Simulation summary

rhombohedral MgPt₃O₈ in R3̄m, no. 166, neutral antisite Pt on the Mg sublattice (Pt_Mg), supercell of 48 atoms
functional: optPBE-vdW
M_tot per cell: 0.002 μB
maximum local spin moment: 0.000 μB

orthorhombic CsMgAgS₂ in Cmme, no. 67, neutral antisite Mg on the Ag sublattice (Mg_Ag), supercell of 30 atoms
functional: r2SCAN+D3(BJ)
M_tot per cell: 1 μB
maximum local spin moment: 0.146 μB

cubic CaLu₂O₄ in Fd3̄m, no. 227, neutral Lu-site vacancy (V_Lu), supercell of 28 atoms
functional: PBEsol+SOC
M_tot per cell: 2.922 μB
maximum local spin moment: 0.341 μB
max. abs. orbital moment on a single atom: 0.062 μB

orthorhombic Tl₂TeS₃ in Pnma, no. 62, Zn replacing Tl (Zn_Tl), substituted fraction x = 1/8
functional: DFT-HSE06
remark: doubtful: the k-mesh, or the interpolation on it, may be too coarse
M_tot per cell: 0.000 μB
maximum local spin moment: 0.000 μB

triclinic Cd₄HgS₄Se in P1, no. 1, Bi replacing S (Bi_S) (site 4 of 4), substituted fraction x = 1/12
functional: optPBE-vdW
remark: doubtful: the moment doesn't fit the electron count, so bands are partly filled on this k-mesh
M_tot per cell: 0.758 μB
maximum local spin moment: 0.204 μB

orthorhombic NbWV₂S₈ in Pmm2, no. 25, neutral Nb self-interstitial (Nbᵢ), supercell of 24 atoms
functional: HSE06+D3(BJ)
remark: doubtful: a missing or small moment may come from starting with too little spin, or none
M_tot per cell: 0.027 μB
maximum local spin moment: 0.028 μB

triclinic InAl₉Sb₁₀ in P1, no. 1, Ti replacing Al (Ti_Al) (site 9 of 9), substituted fraction x = 1/18
functional: r2SCAN+D3(BJ)-ATM
remark: doubtful: the cell isn't fully relaxed
M_tot per cell: 1 μB
maximum local spin moment: 0.949 μB

monoclinic Cu₂CoCrO₄ in C2/m, no. 12, Ga replacing Cr (Ga_Cr), substituted fraction x = 1/4
functional: r2SCAN+rVV10
M_tot per cell: 3 μB
maximum local spin moment: 2.525 μB

tetragonal DyCoIn₅ in P4/mmm, no. 123, Cd replacing In (Cd_In) (12-fold site), substituted fraction x = 1/20
functional: DFT-r2SCAN
remark: doubtful
M_tot per cell: 18.45 μB

trigonal SrCoO₆At in P312, no. 149, neutral O self-interstitial (Oᵢ), supercell of 27 atoms
functional: r2SCAN+rVV10
M_tot per cell: 2 μB
maximum local spin moment: 1.324 μB

TeAsCl, neutral Cl vacancy in a sheet, 36-atom cell
functional: DFT-r2SCAN
M_tot per cell: 1 μB
maximum local spin moment: 0.086 μB

monoclinic MgCd₃Zn₂O₆ in Pm, no. 6, neutral Cd-site vacancy (V_Cd) (site 3 of 3), supercell of 24 atoms
functional: vdW-DF2
M_tot per cell: 1.999 μB
maximum local spin moment: 0.606 μB

TiSnPt2S8 in P3m1, neutral Sn interstitial, 36-atom cell
functional: rVV10
remark: doubtful: the moment doesn't fit the electron count, so bands are partly filled on this k-mesh
M_tot per cell: 1.625 μB
maximum local spin moment: 0.403 μB

HgO in C2/c, Ag substituting for Hg, 1 in 18
functional: r2SCAN+D3(BJ)
M_tot per cell: 1 μB
maximum local spin moment: 0.399 μB

tetragonal ZnV₂O₄ in I4₁/amd, no. 141, Pb replacing vanadium (Pb_V), substituted fraction x = 1/8
functional: DFT-PBEsol
remark: doubtful: the cells may be in different spin or electronic states, so their differences needn't come from the stated change
M_tot per cell: 3.656 μB

Mn2GeBr6 in C2/m, S substituting for Br (next to 2 Ge and 1 Mn), 1 in 24
functional: rVV10
M_tot per cell: 39 μB
maximum local spin moment: 4.503 μB

rhombohedral PtNi₃O₆ in R3, no. 146, neutral interstitial Cu (Cuᵢ), supercell of 40 atoms
functional: r2SCAN+rVV10
remark: doubtful
M_tot per cell: 1 μB
maximum local spin moment: 1.644 μB

tetragonal BaCrS₂ in P4/nmm, no. 129, Cu replacing Cr (Cu_Cr), substituted fraction x = 1/8
functional: SCAN+rVV10
M_tot per cell: 3.066 μB
maximum local spin moment: 3.531 μB

cubic FeZrF₆, neutral Zr-site vacancy (V_Zr), supercell of 32 atoms
functional: r2SCAN+rVV10
remark: doubtful: the smearing may have much effect on the result
M_tot per cell: 19.41 μB

orthorhombic Bi₂Al₄O₉ in Pbam, no. 55, Hg replacing Al (Hg_Al) (6-fold site), substituted fraction x = 1/8
functional: LMBJ
remark: doubtful
M_tot per cell: 1 μB

monoclinic NaTlS₃ in Cm, no. 8, As replacing S (As_S) (next to 2 S), substituted fraction x = 1/18
functional: DFT-r2SCAN
M_tot per cell: 1 μB
maximum local spin moment: 0.247 μB

monoclinic CsAsH in C2/m, no. 12, neutral H-site vacancy (V_H), supercell of 54 atoms
functional: DFT (LDA)
remark: doubtful: the moment doesn't fit the electron count, so bands are partly filled on this k-mesh
M_tot per cell: 0.745 μB
maximum local spin moment: 0.341 μB

SrGeSe3 in C2/m, neutral Sr vacancy, 30-atom cell
functional: DFT (LDA)
remark: doubtful
M_tot per cell: 0.310 μB
maximum local spin moment: 0.050 μB

orthorhombic Cu₂O₃ (copper sesquioxide) in Fdd2, no. 43, Zn replacing Cu (Zn_Cu), substituted fraction x = 1/12
functional: vdW-DF2
remark: doubtful: a missing or small moment may come from starting with too little spin, or none
M_tot per cell: 0.000 μB
maximum local spin moment: 0.000 μB

rhombohedral Sr₃NiPtO₆ in R3̄c, no. 167, neutral Sr-site vacancy (V_Sr), supercell of 44 atoms
functional: PBE0-1/3
M_tot per cell: 8 μB
maximum local spin moment: 2.124 μB

tetragonal Mg₃Cd₃Zn₂S₈ in P4̄, no. 81, neutral Zn-site vacancy (V_Zn) (site 2 of 2), supercell of 32 atoms
functional: DFT-r2SCAN
M_tot per cell: 2 μB
maximum local spin moment: 0.368 μB

cubic ZrCo₂Zn in Fm3̄m, no. 225, neutral antisite Co on the Zr sublattice (Co_Zr), supercell of 32 atoms
functional: DFT-r2SCAN
remark: doubtful: two programs disagree under PBEsol
M_tot per cell: 6.241 μB

rhombohedral Li₂PbF₆ (lithium hexafluoroplumbate(IV)) in R3, no. 146, neutral F-site vacancy (V_F) (site 1 of 2), supercell of 36 atoms
functional: DFT-r2SCAN
M_tot per cell: 1 μB
maximum local spin moment: 0.170 μB

SrCaMnSe3 in Cmcm, Fe substituting for Mn, 1 in 6
functional: DFT-PBEsol
remark: not the ground state
M_tot per cell: 29 μB
maximum local spin moment: 4.074 μB

KCaBr3 in R-3, neutral Br-on-Ca antisite, 30-atom cell
functional: DFT-r2SCAN
M_tot per cell: 3 μB
maximum local spin moment: 1.036 μB

C40 chromium disilicide in P6₂22, no. 180, Cd replacing Si (Cd_Si), substituted fraction x = 1/18
functional: DFT-PBEsol
remark: doubtful
M_tot per cell: 0.362 μB
maximum local spin moment: 0.049 μB

wurtzite indium mononitride, Cr replacing In (Cr_In), substituted fraction x = 1/24
functional: DFT-r2SCAN
remark: doubtful: the moment doesn't fit the electron count, so bands are partly filled on this k-mesh
M_tot per cell: 2 μB
maximum local spin moment: 1.790 μB